CdCl₂ (P-3m1, no. 164) | PBE+D3(BJ) | lowest q = 0 optical phonon frequency ν_opt (minus sign if imaginary): 127.8 cm-1 | mean clamped-ion dielectric constant: 3.486 | long-wavelength refractive index n∞ averaged over polarisation directions: 1.867; vs expt.: CdCl2 (R-3m): refractive index = 1.85 (at 589 nm, middle principal value)
2H-Si, +4.5% equibiaxial strain in (0001) | optB86b-vdW | lowest q = 0 optical phonon frequency ν_opt (minus sign if imaginary): 96.92 cm-1
Mg₂GeO₄ (P-3m1, no. 164) | PBE | lowest q = 0 optical phonon frequency ν_opt (minus sign if imaginary): 122.2 cm-1 | mean clamped-ion dielectric constant: 3.146 | long-wavelength refractive index n∞ averaged over polarisation directions: 1.774 | extraordinary minus ordinary refractive index: 0.072; vs expt.: Mg2GeO4 (spinel, Fd-3m): refractive index = 1.768 (at 589 nm)
LiInAuSn (F-43m, no. 216) | PBEsol | lowest q = 0 optical phonon frequency ν_opt (minus sign if imaginary): 65.54 cm-1
TaNb₂N₃ (R32, no. 155), -1% equibiaxial strain in (0001) | PBEsol | lowest q = 0 optical phonon frequency ν_opt (minus sign if imaginary): 254.3 cm-1
w-BN, +3% strain applied along the [11-20] axis | PBEsol | lowest q = 0 optical phonon frequency ν_opt (minus sign if imaginary): 464.1 cm-1 | mean clamped-ion dielectric constant: 4.667; vs expt.: unstrained BN (phase not stated): electronic permittivity = 4.5 (optical dielectric constant)
Ca₂TiSnO₆ (P4/mmm, no. 123) | LDA | lowest q = 0 optical phonon frequency ν_opt (minus sign if imaginary): -229.6 cm-1
ordered Al₀.₇₅In₀.₂₅N (Pm-3m, no. 221), uniaxially strained by -3% along [110], zero transverse strain | LDA | lowest q = 0 optical phonon frequency ν_opt (minus sign if imaginary): 178.6 cm-1
Hg2Ge2N3Cl3 (R3) | PET-OMAD-S (machine-learned potential) | lowest q = 0 optical phonon frequency ν_opt (minus sign if imaginary): 24.62 cm-1
B2 TiRu, +2.4% strain applied along the [110] axis | r2SCAN | lowest q = 0 optical phonon frequency ν_opt (minus sign if imaginary): 215.6 cm-1
In4PAs3 (R3m) | PBEsol | lowest q = 0 optical phonon frequency ν_opt (minus sign if imaginary): 35.54 cm-1
ordered Sn₁.₅Ge₂.₅C (Imm2, no. 44) | MACE-MPA-0 (machine-learned potential) | lowest q = 0 optical phonon frequency ν_opt (minus sign if imaginary): 32.82 cm-1